Computed values

Crystal, Case, Functional, Remark, Ionization potential (IP) [eV]
BiSbSeTe2, "sheet, two layers, parallel, Te over Te", PBE+D3(BJ), doubtful, 4.91
tin sulfide (SnS2), "nanosheet, 180°-twisted bilayer, S-on-Sn stacking", r²SCAN, -, 7.04
WSSe, "sheet, two layers, parallel, Se over S", HSE06@PBE, doubtful, 6.01
WSeTe, "sheet, two layers, turned 180°, Se over Te", PBE+D3(BJ), doubtful, 3.99